| compound | symmetry | functional | result |
|---|---|---|---|
| InZn2AuLa | I-4m2 | r2SCAN | Zn–Zn nearest-neighbor distance 2.44 Å; shortest Au–Zn bond length 2.69 Å; shortest Zn–In bond length 2.69 Å; shortest La–Zn bond length 3.34 Å |
| Rb2LiNp2S6 | C2/m | r2SCAN+rVV10 | shortest Np–S bond length 2.63 Å; shortest Li–S bond length 2.77 Å; shortest Rb–S bond length 3.30 Å |
| Na3Ni2RuO6 | C2/m | r2SCAN+U | shortest Ru–O bond length 1.97 Å; shortest Ni–O bond length 2.09 Å; shortest Na–O bond length 2.32 Å |
| CeCsPo2 | R-3m | r2SCAN+rVV10 | shortest Ce–Po bond length 3.29 Å; shortest Cs–Po bond length 3.87 Å |
| CdTl2NaCl5 | Cmc21 | r2SCAN+rVV10 | shortest Na–Cl bond length 2.59 Å; shortest Cd–Cl bond length 2.61 Å; shortest Tl–Cl bond length 3.06 Å |
| Ag6Ca5Ba | Cmmm | r2SCAN | shortest Ca–Ag bond length 3.10 Å; shortest Ba–Ag bond length 3.37 Å |
| PtNbGe | P-62m | r2SCAN | shortest Pt–Ge bond length 2.45 Å; shortest Nb–Ge bond length 2.69 Å |
| NaRb2Br3 | C2/c | r2SCAN+rVV10 | shortest Na–Br bond length 3.03 Å; shortest Rb–Br bond length 3.32 Å |
| MnRbAsO | Pmc21 | r2SCAN | shortest Mn–O bond length 1.84 Å; shortest Mn–As bond length 2.45 Å; shortest Rb–O bond length 2.75 Å |
| Hf5Zr | P-62m | r2SCAN | Hf–Hf nearest-neighbor distance 3.13 Å; shortest Hf–Zr bond length 3.15 Å |
| Fe3NbB2 | Cmmm | r2SCAN | shortest Fe–B bond length 2.01 Å; shortest Nb–B bond length 2.73 Å |
| C3H9Cl2N5 | P-1 | r2SCAN+rVV10 | shortest H–N bond length 1.01 Å; shortest C–H bond length 1.08 Å; shortest C–N bond length 1.33 Å; shortest H–Cl bond length 2.03 Å |
| Zr2Co2Cu | Immm | r2SCAN | Co–Co nearest-neighbor distance 2.22 Å; shortest Co–Cu bond length 2.49 Å; shortest Zr–Co bond length 2.59 Å |
| Pd4HfScSi2 | Amm2 | r2SCAN | shortest Pd–Si bond length 2.44 Å; shortest Hf–Si bond length 2.76 Å; shortest Sc–Si bond length 2.77 Å |
| Mn2CuBr5 | Cm | r2SCAN+U+rVV10 | shortest Cu–Br bond length 2.29 Å; shortest Mn–Br bond length 2.48 Å |
| Rh6ZnGa5 | Cmmm | r2SCAN | shortest Rh–Ga bond length 2.57 Å; shortest Rh–Zn bond length 2.61 Å |
| MnLaSrSbO6 | Pc | r2SCAN+U | shortest Sb–O bond length 1.99 Å; shortest Mn–O bond length 2.16 Å; shortest La–O bond length 2.42 Å; shortest Sr–O bond length 2.49 Å |
| C18H14ClN3O3 | P-1 | r2SCAN+rVV10 | shortest H–O bond length 0.97 Å; shortest H–N bond length 1.01 Å; shortest C–H bond length 1.08 Å; shortest C–N bond length 1.16 Å; shortest C–O bond length 1.24 Å; C–C nearest-neighbor distance 1.37 Å |
| NiCo3Zr4 | Pmm2 | r2SCAN | shortest Zr–Co bond length 2.62 Å; shortest Co–Ni bond length 2.63 Å |
| ScZnAl | P63/mmc | r2SCAN | shortest Zn–Al bond length 2.52 Å; shortest Sc–Zn bond length 2.99 Å |
| IrFe3Hf4 | Pmmm | r2SCAN | shortest Hf–Fe bond length 2.68 Å; shortest Hf–Ir bond length 2.76 Å |
| MgAgRbSe2 | Cmme | r2SCAN+rVV10 | shortest Ag–Se bond length 2.47 Å; shortest Mg–Se bond length 2.59 Å; shortest Rb–Se bond length 3.55 Å |
| Pt5RhV2 | Amm2 | r2SCAN | Pt–Pt nearest-neighbor distance 2.68 Å; shortest V–Pt bond length 2.71 Å; shortest V–Rh bond length 2.71 Å |
| Ga9Pd4Sc11 | Cmmm | r2SCAN | shortest Sc–Pd bond length 2.65 Å; Ga–Ga nearest-neighbor distance 2.77 Å; shortest Pd–Ga bond length 2.78 Å; shortest Sc–Ga bond length 2.89 Å |